DFT results

[r2SCAN] strontium gallium nitride (Sr3Ga3N5) in P-1, triclinic, (-111) facet: E_surf = 1.0 J m-2
[PET-OMat, anharmonic (SCPH), static frequency at 300 K, on a structure that the potential relaxed and DFT didn't] BiSn4PTe4 in I4, tetragonal, temperature: 300: lowest static optical phonon frequency at Γ (SCPH, ML potential, 300 K) = 39 1/cm